ilmenite-type CaSnO3(0001) deposited on Si(110), coincidence cell 3 was studied in r2SCAN+rVV10 with HSE06 band edges, where its valence band discontinuity ΔEv (positive if higher in CaSnO3) equals -0.910 eV and its conduction band discontinuity ΔEc (positive if higher in CaSnO3) equals 2.78 eV.
Within r2SCAN+rVV10 with HSE06 band edges, ZnTe(110) deposited on TeO2(101) is found to have a valence band discontinuity ΔEv (positive if higher in ZnTe) of 2.30 eV and a conduction band discontinuity ΔEc (positive if higher in ZnTe) of 0.207 eV.